Computed values

Q: What does HSE03 give for a (100)-oriented surface of LuCuAs$_{2}$ (P4/nmm) (5.7 Å thick layer)?
A: The density of states within about 0.2 eV of the Fermi level is 0.340 states/eV per atom.

Task: estimate the HISS result for a (001) film of Mg4In5Ga (about 14 Å thick (on the ordered crystal's own axes), with Hg for the outermost In) (remark: doubtful).
Answer: density of states within about 0.2 eV of the Fermi level 0.358 states/eV per atom

Task: estimate the r2SCAN+D3(BJ)-ATM result for Mg$_{3}$Au$_{2}$In (P4/mmm) (remark: doubtful).
Answer: density of states within about 0.2 eV of the Fermi level 0.303 states/eV per atom

Q: What does r2SCAN give for TiPt$_{2}$Cu (P4/mmm)?
A: The density of states within about 0.2 eV of the Fermi level is 0.353 states/eV per atom and the mean Fermi velocity is 5.442 10⁵ m/s.

Task: estimate the r2SCAN result for NiCuTe (F$\bar{4}$3m).
Answer: density of states within about 0.2 eV of the Fermi level 0.492 states/eV per atom and mean Fermi velocity 6.302 10⁵ m/s

Task: estimate the BLYP result for a (100)-oriented surface of PdIn$_{2}$ (I4/mcm) (9.8 Å thick layer).
Answer: density of states within about 0.2 eV of the Fermi level 0.403 states/eV per atom

Task: estimate the PBEsol result for SrCaInN (Cmcm).
Answer: density of states within about 0.2 eV of the Fermi level 0.337 states/eV per atom

Q: What does PBEsol give for a (100)-oriented surface of Sr$_{2}$Pd$_{2}$Bi$_{3}$ (C2/m) (5.3 Å thick layer)?
A: The density of states within about 0.2 eV of the Fermi level is 0.330 states/eV per atom.

Q: What does PBEsol give for a (001)-oriented surface of WSTe (F$\bar{4}$3m) (5.1 Å thick layer)?
A: The density of states within about 0.2 eV of the Fermi level is 0.868 states/eV per atom.

Q: What does rev-vdW-DF2 give for BaGa$_{5}$ (P6/mmm)?
A: The density of states within about 0.2 eV of the Fermi level is 0.492 states/eV per atom.

Q: What does r2SCAN+SOC give for a (10$\bar{1}$0)-oriented surface of Ca$_{2}$MgIn$_{6}$ (P$\bar{3}$m1) (11.1 Å thick layer) (remark: doubtful)?
A: The density of states within about 0.2 eV of the Fermi level is 0.365 states/eV per atom.

Task: estimate the PBEsol result for Y$_{3}$MnAl$_{3}$Si$_{2}$ (P$\bar{6}$2m) (remark: not the ground state).
Answer: density of states within about 0.2 eV of the Fermi level 0.569 states/eV per atom, spin polarisation near the Fermi level -57.76 %, shear modulus (Hill average) 74.39 GPa, Young's modulus (Hill average) 178.1 GPa, elastic constant C11 174.3 GPa and elastic constant C12 41.54 GPa

Task: estimate the r2SCAN+SOC result for a (100)-oriented surface of Zr$_{2}$AuAl$_{2}$ (P4/mbm) (19.7 Å thick layer).
Answer: density of states within about 0.2 eV of the Fermi level 0.427 states/eV per atom

Q: What does PBEsol give for a (110)-oriented surface of Pd$_{2}$In (C2/m) (11.1 Å thick layer)?
A: The density of states within about 0.2 eV of the Fermi level is 0.390 states/eV per atom.

Q: What does HSE06 give for a (100)-oriented film of Rh$_{3}$Sn$_{4}$ (thickness t ≈ 12 Å) (remark: doubtful)?
A: The density of states within about 0.2 eV of the Fermi level is 0.339 states/eV per atom.

Task: estimate the r2SCAN result for a (100)-oriented surface of CaPdPtGe$_{2}$ (I$\bar{4}$m2) (8.6 Å thick layer).
Answer: density of states within about 0.2 eV of the Fermi level 0.485 states/eV per atom

Task: estimate the HSE06 result for a (010)-oriented surface of MoRuNi (P2$_{1}$/m) (10.6 Å thick layer).
Answer: density of states within about 0.2 eV of the Fermi level 0.657 states/eV per atom

Q: What does r2SCAN+SOC give for a (110)-oriented surface of Nb$_{2}$RuTe$_{4}$ (C2/m) (3.5 Å thick layer)?
A: The density of states within about 0.2 eV of the Fermi level is 1.300 states/eV per atom.

Q: What does HISS give for a (110)-oriented surface of TiVMoCo (F$\bar{4}$3m) (4.2 Å thick layer)?
A: The density of states within about 0.2 eV of the Fermi level is 0.632 states/eV per atom.

Q: What does r2SCAN give for a (001)-oriented surface of La$_{2}$NiS (Cmcm) (6.2 Å thick layer) (remark: doubtful)?
A: The density of states within about 0.2 eV of the Fermi level is 0.527 states/eV per atom.

Task: estimate the PBEsol result for a (010)-oriented film of NiAgSe$_{3}$ (slab thickness of about 12 Å, indexed in the ordered cell, Se atoms nearest the surface replaced with Te).
Answer: density of states within about 0.2 eV of the Fermi level 0.652 states/eV per atom

Q: What does PBEsol give for the (100) surface of CoCu4Al5 (C2/m) (5.0 Å film)?
A: The density of states within about 0.2 eV of the Fermi level is 0.524 states/eV per atom.

Task: estimate the HSEsol result for a (110)-oriented surface of MnAuAg (I4mm) (9.4 Å thick layer).
Answer: density of states within about 0.2 eV of the Fermi level 0.345 states/eV per atom, spin polarisation near the Fermi level -15.21 % and largest spin moment on one atom 4.601 μB

Q: What does PBEsol give for the (100) surface of WPd3 (Pmmn) (6.8 Å film)?
A: The density of states within about 0.2 eV of the Fermi level is 0.898 states/eV per atom.